Q: What does r²SCAN on HSE06 geometries give for a Sr-for-Hf substitution adjacent to a H interstitial in polar orthorhombic HfO2 (Pca21) (charge 0, spin 1/2, about C1 symmetry, nucleus: Hf with 7 O at 2.02 to 2.24 Å, 3.1 Å from the atom with the most spin) (remark: this charge is never the stable one; the electron may be partly the host's own)?
A: The Voronoi atomic spin population ρ is -0.005 electrons.